Simulation summary

We ran DFT (r2SCAN) on interstitial nitrogen (N<sub>i</sub>) diffusion in TiC (Fm-3m, #225) (rock-salt) and found that its 3D migration barrier is 2.90 eV. When interstitial boron (B<sub>i</sub>) diffusion in Ga<sub>2</sub>O<sub>3</sub> (C2/m, #12) (β-phase, 3+ charge state) is calculated with hybrid DFT (HSE06), the E<sub>m</sub> along [0 1 0] is 1.14 eV. We ran r2SCAN+rVV10 on a learned potential's paths on sulfur vacancy hopping in ottemannite Sn<sub>2</sub>S<sub>3</sub> (ion charge: -2, path: the easiest) and found that its migration barrier E<sub>m</sub> is 0.81 eV. When interstitial cobalt (Co<sub>i</sub>) diffusion in MoS<sub>2</sub> (bulk 2H, 1+ charge state, unpaired electrons: 2) is calculated with RPA+ on HSE06's orbitals (remark: The program warned of gap_may_close; this method missed its lab check), the migration energy within the (0 0 1) plane is 0.39 eV. We ran hybrid DFT (HSE06) on interstitial carbon (C<sub>i</sub>) diffusion in ZrO<sub>2</sub> (P2<sub>1</sub>/c, #14) (monoclinic, 4+ charge state) and found that its E<sub>m</sub> along [0 0 1] is 0.89 eV. When interstitial sodium (Na<sub>i</sub>) diffusion in ZnSe (zinc-blende, 1+ charge state) is calculated with hybrid DFT (HSE06) (remark: this method missed its lab check), the 3D migration barrier is 0.94 eV. We ran RPA+ on HSE06's orbitals on O migration by the vacancy mechanism in YF3 (orthorhombic, on F's site, paired with a vacancy of F, charge 0) (remark: this method missed its lab check) and found that its 3D migration barrier is 0.55 eV. We ran r2SCAN on a learned potential's paths on interstitial oxygen (O<sub>i</sub>) diffusion in Ti<sub>2</sub>AlO (P6<sub>3</sub>/mmc, #194) (path: the easiest) and found that its migration barrier E<sub>m</sub> is 1.10 eV. When interstitial cobalt (Co<sub>i</sub>) diffusion in GaN (P6<sub>3</sub>mc, #186) (wurtzite, 2+ charge state, unpaired electrons: 3) is calculated with hybrid DFT (HSE06), the migration barrier within the (0 0 1) plane is 1.30 eV. We ran DFT (r2SCAN) on interstitial calcium (Ca<sub>i</sub>) diffusion in BN (hexagonal, 2+ charge state) (remark: this method missed its lab check) and found that its migration energy within the (0 0 1) plane is 0.40 eV. When interstitial bromine (Br<sub>i</sub>) diffusion in YOF (R-3m, #166) (rhombohedral, 1- charge state) is calculated with hybrid DFT (HSE06) (remark: In r2SCAN a form with the displaced host atom further from the guest, or the host further rearranged, lies up to 0.3 eV below the lowest compact form), the migration barrier within the (0 0 1) plane is 1.03 eV. We ran HSE06 on a learned potential's paths on phosphorus vacancy hopping in Ca<sub>3</sub>Al<sub>2</sub>P<sub>4</sub> (C2/c, #15) (ion charge: -3, path: the easiest) and found that its migration barrier E<sub>m</sub> is 0.88 eV. We ran r2SCAN on a learned potential's paths on oxygen vacancy hopping in tetragonal BaTiO<sub>3</sub> (P4mm, #99) (ion charge: -2, path: the easiest) and found that its migration barrier E<sub>m</sub> is 0.61 eV. We ran CCSD(T) embedded in RPA+ on Ni migration by the interstitial mechanism in TiO2 (anatase, charge +2, unpaired electrons: 2) (remark: this method missed its lab check) and found that its 3D migration barrier is 0.70 eV. When Zr migration by the vacancy mechanism in Al2O3 (C2/m) (θ-phase, on Al's site, paired with a vacancy of Al, charge -2) is calculated with DFT (r2SCAN), the E<sub>m</sub> along [0 1 0] is 2.60 eV, the (1 0 0) in-plane migration barrier (upper bound) is 2.96 eV and the 3D migration energy E<sub>m</sub> (upper bound) is 3.82 eV. We ran CCSD(T) embedded in RPA+ on interstitial argon (Ar<sub>i</sub>) diffusion in HfSiO<sub>4</sub> (zircon-type, neutral charge state) (remark: In this method r2SCAN's two structures are level within 0.03 eV, so they probably aren't its own minimum and saddle, and its own barrier may be higher; this method missed its lab check) and found that its E<sub>m</sub> along [0 0 1] is 0.02 eV.